DFT results

Hf3NiPd2Al3 in P-62m by r²SCAN => bare conduction-electron plasma energy E_p 3.06 eV, lowest principal unscreened plasma frequency 1.07 eV, lowest plasmon energy 16.77 eV, solar absorptance of an opaque sample 43 %, visible light transmittance of a 10 nm film 19 %, width of the hyperbolic frequency range 0.36 eV